| formula | system | theory | remark | result |
|---|---|---|---|---|
| adsorbate-free Ir (111) facet | C atom (bonded to 3 H and N; one of 8 alike) of intact adsorbed Zr(NMe2)4, 0.98 nm⁻² coverage | PBEsol ΔSCF on r2SCAN+rVV10 geometries | not checked against measurements | C 1s XPS chemical shift vs. C bonded to 3 H and N in gas-phase Zr[N(CH3)2]4 (adsorbate-free surface work function added) -0.70 eV |
| amorphous SiO2 with a surface OH density of 4.1 nm⁻² | C atom (bonded to 3 H and N; one of 4 alike) of intact adsorbed Hf(NEtMe)4, 0.69 nm⁻² coverage | HSE06 ΔSCF on r2SCAN+rVV10 geometries | not checked against measurements; one small patch, and a learned potential made the glass; the surface is metastable, as it has a lower form; at best metastable, as a reacted form is lower | EB(C 1s) − EB(C 1s of C bonded to 3 H and one N in gaseous TEMAH) 0.10 eV |
| bare Ru(0001) | C atom (bonded to 3 C and Ru; one of 2 alike) of intact adsorbed tricarbonyl(2,3-dimethylbutadiene)ruthenium, coverage 0.99 per nm² | RPBE ΔSCF on r2SCAN+rVV10 geometries | not checked against measurements; at best metastable, as a reacted form is lower; a charge-transfer final state, so the main line may lie higher | core-level C 1s binding-energy shift (relative to C bonded to 3 C and Ru in gaseous Ru(dmbd)(CO)3, after adding the adsorbate-free surface's work function) -1.22 eV |
| hydrogen-passivated Si(100)-2×1 surface with a single H on every dimer atom | C atom (in C3H7Cl2Si; bonded to 2 H and 2 C) of the adsorbed product of the step Si-H* + Si(nPr)Cl3 → Si-Si(nPr)Cl2* + HCl, 0.85 nm⁻² coverage | r2SCAN ΔSCF on r2SCAN+rVV10 geometries | not checked against measurements; the product may have lower forms | core-level C 1s binding-energy shift (relative to C bonded to 2 H and 2 C in gaseous Si(nPr)Cl3) -1.52 eV; initial-state part of the C 1s shift (relative to C bonded to 2 H and 2 C in gaseous Si(nPr)Cl3) -0.12 eV; final-state (screening) part of the C 1s shift (relative to C bonded to 2 H and 2 C in gaseous Si(nPr)Cl3) -1.40 eV |
| clean α-Al2O3(0001) slab | C atom (in CH3In; bonded to 3 H and In) of reacted InMe3 (split into CH3In (on O) and 2 × CH3 (on Al)), 0.73 nm⁻² coverage | HSE06 ΔSCF on r2SCAN+rVV10 geometries | not checked against measurements; other products may be lower | ΔBE(C 1s) vs. C bonded to 3 H and In in InMe3(g) -0.13 eV |
| hydroxylated monoclinic HfO2(-111), with 2.3 terminal OH and 2.3 bridging OH per nm² | C atom (in C5H6HfO; bonded to H, 2 C and Hf; one of 5 alike) of the adsorbed product of the step (O)2Hf(C5H5)(NMe2)* + H2O → (O)2Hf(C5H5)(OH)* + HNMe2 (earlier: HfCp(NMe2)3 binds at O-H and loses NMe2 as HNMe2, then the grafted group loses NMe2 as HNMe2 to another O-H), coverage 0.76 per nm² | r2SCAN ΔSCF on r2SCAN+rVV10 geometries | not checked against measurements; the product may have lower forms | C 1s binding energy shift relative to C bonded to H, 2 C and Hf in gas-phase HfCp(NMe2)3 -0.16 eV; initial-state part of the C 1s shift (relative to C bonded to H, 2 C and Hf in gaseous HfCp(NMe2)3) 0.58 eV; final-state (screening) part of the C 1s shift (relative to C bonded to H, 2 C and Hf in gaseous HfCp(NMe2)3) -0.74 eV |
| TiSi2(001) (Strukturbericht C54, clean surface) | C atom (bonded to 3 H and Si; one of 3 alike) of intact adsorbed SiMe3Cl, 0.64 nm⁻² coverage | RPBE ΔSCF on r2SCAN+rVV10 geometries | not checked against measurements; the thin slab distorts; the surface is metastable, as it has a lower form; at best metastable, as a reacted form is lower; a charge-transfer final state, so the main line may lie higher | vacuum-referenced C 1s binding-energy shift (work function of the adsorbate-free surface added) vs. C bonded to 3 H and Si in gas-phase trimethylsilyl chloride -0.62 eV |
| Si3N4(0001) (β phase, NH2: 6.0 nm⁻², NH: 6.0 nm⁻²) | C atom (bonded to 3 H and C; one of 8 alike) of intact adsorbed Hf(OiPr)4, 0.67 nm⁻² coverage | PBEsol ΔSCF on r2SCAN+rVV10 geometries | not checked against measurements | core-level C 1s binding-energy shift (relative to C bonded to 3 H and C in gaseous Hf(OiPr)4) -0.97 eV |